Relaxed structures from a DFT study of S on C's site next to Ti on Si's site in SiC (P63mc); 4H polytype, on the C site with 4 Si at 1.89 Å and the Si site with 4 C at 1.88 to 1.89 Å

They can include metastable forms, forms that only their symmetry keeps from distorting, and reference structures, such as a clean host or a free molecule. Many lattices were held, and may come from another functional. Learned potentials proposed many of the starting structures, and made any amorphous part.

A supercell with the defect (79 C, 1 S, 79 Si and 1 Ti atoms, charge +2), relaxed in r2SCAN:
160
Lattice="-6.1558 10.6622 0 7.6948 -2.6655 -10.0772 -12.3116 -5.3311 0" pbc="T T T"
Si 1.517 -2.663 -10.076
Si -1.535 -2.642 -10.076
Si -3.077 -0.004 -10.074
Si -0.001 0.003 -10.075
Si 3.069 0.001 -10.076
Si 1.538 2.66 -10.076
S -10.773 2.667 -8.371
C -6.175 -5.303 -8.194
C -3.055 -5.298 -8.193
C -7.698 -2.666 -8.191
C -4.618 -2.662 -8.192
C 1.521 -2.659 -8.184
C 4.578 -2.662 -8.196
C -1.534 -2.646 -8.183
C -9.219 -0.027 -8.193
C -6.152 0 -8.19
C -3.075 -0.003 -8.182
C 0.002 0.005 -8.182
C 3.074 -0.001 -8.183
C -1.539 2.648 -8.184
C -7.654 2.672 -8.193
C -4.599 2.666 -8.19
C 1.538 2.666 -8.182
C -6.156 5.333 -8.189
C -3.083 5.329 -8.191
C -0.017 5.298 -8.196
Si -0.008 -3.552 -7.555
Si -6.168 -3.523 -7.553
Si -3.065 -3.515 -7.556
Si -7.674 -0.911 -7.553
Si -4.614 -0.887 -7.558
Si -6.114 1.774 -7.553
Si -3.075 1.769 -7.553
Si 3.076 1.778 -7.556
Si -4.619 4.441 -7.557
Si -1.564 4.41 -7.559
Si -3.12 7.103 -7.559
Si -4.615 -5.989 -7.501
Si -1.531 -0.875 -7.546
Si 1.529 -0.883 -7.548
Si 4.605 -0.882 -7.55
Si -9.033 1.668 -7.499
Si 0.002 1.771 -7.547
Si 1.539 4.432 -7.55
Si -7.68 4.452 -7.546
Si -0.201 6.993 -7.502
C -7.691 -6.222 -5.664
C -9.232 -3.551 -5.663
C -6.159 -3.551 -5.662
C -3.083 -3.55 -5.667
C -10.773 -0.881 -5.664
C -7.695 -0.889 -5.662
C -4.623 -0.89 -5.667
C -12.324 1.771 -5.662
C -9.22 1.774 -5.66
C -6.151 1.778 -5.661
C -3.08 1.777 -5.661
C -7.694 4.445 -5.658
C -4.618 4.443 -5.663
C -1.542 4.444 -5.67
C -10.772 4.457 -5.661
C -6.16 7.108 -5.662
C -3.08 7.107 -5.669
C -1.534 -0.882 -5.635
C 1.533 -0.884 -5.638
C 0.001 1.774 -5.637
Si -10.772 2.666 -5.054
Si -9.226 -5.328 -5.049
Si -6.166 -5.32 -5.026
Si -10.766 -2.657 -5.048
Si -7.695 -2.663 -5.033
Si -4.62 -2.662 -5.036
Si -1.544 -2.671 -5.048
Si -9.23 -0.012 -5.026
Si -6.156 0.001 -5.036
Si -3.092 -0.001 -5.049
Si 0 0.003 -5.006
Si -7.676 2.675 -5.023
Si -4.614 2.668 -5.034
Si -1.546 2.672 -5.049
Si -9.22 5.342 -5.027
Si -6.151 5.333 -5.035
Si -3.082 5.33 -5.041
Si -0.004 5.316 -5.029
Si -4.616 7.99 -5.05
Si -1.554 8.003 -5.028
C -9.202 -5.338 -3.167
C -10.763 -2.634 -3.167
C -12.313 0.002 -3.15
C -6.166 -0.001 -3.151
C -3.11 -0.009 -3.166
C -10.773 2.664 -3.17
C -1.546 2.693 -3.168
C -3.075 5.333 -3.156
C -7.717 7.974 -3.166
C -4.596 7.978 -3.168
C -7.694 -2.664 -3.146
C -4.621 -2.668 -3.15
C -9.233 0.009 -3.15
C -13.848 2.665 -3.15
C -7.693 2.668 -3.146
C -4.619 2.667 -3.146
C -12.302 5.329 -3.149
C -9.237 5.324 -3.15
C -6.155 5.33 -3.147
C 0 0.001 -3.008
Si -10.659 -4.377 -2.553
Si -1.65 0.95 -2.556
Si -6.156 8.758 -2.556
Si -7.67 -4.439 -2.514
Si -12.311 -1.769 -2.522
Si -9.218 -1.756 -2.513
Si -6.156 -1.774 -2.515
Si -3.088 -1.783 -2.524
Si -13.852 0.888 -2.518
Si -10.773 0.891 -2.521
Si -7.695 0.894 -2.515
Si -4.642 0.891 -2.516
Si -9.235 3.548 -2.52
Si -15.381 3.551 -2.522
Si -12.306 3.553 -2.52
Si -6.156 3.555 -2.512
Si -3.09 3.568 -2.517
Si -10.767 6.218 -2.516
Si -7.701 6.197 -2.515
Si -4.609 6.203 -2.517
Ti 0.001 -0.001 -0.758
C -10.603 -4.345 -0.669
C -1.703 0.981 -0.671
C -6.158 8.696 -0.67
C -12.31 -1.774 -0.628
C -6.155 -1.773 -0.622
C -9.214 -1.742 -0.621
C -13.85 0.89 -0.626
C -10.775 0.891 -0.627
C -7.7 0.9 -0.623
C -4.653 0.888 -0.623
C -9.239 3.543 -0.626
C -15.384 3.555 -0.628
C -12.304 3.552 -0.626
C -6.159 3.555 -0.619
C -3.092 3.574 -0.623
C -13.811 6.221 -0.623
C -10.76 6.217 -0.624
C -7.71 6.187 -0.623
C -4.605 6.199 -0.624
C -9.236 8.883 -0.629
Si -7.688 -2.661 -0.001
Si -10.746 -2.619 -0.01
Si -15.387 0.002 -0.002
Si -12.311 0.009 -0.005
Si -3.131 -0.004 -0.012
Si -13.84 2.664 -0.004
Si -1.558 2.706 -0.009
Si -15.335 5.331 -0.009
Si -12.289 5.329 -0.001
Si -9.238 5.31 0.001
Si -10.78 7.991 -0.004
Si -7.724 7.953 -0.012
Si -4.59 7.961 -0.009
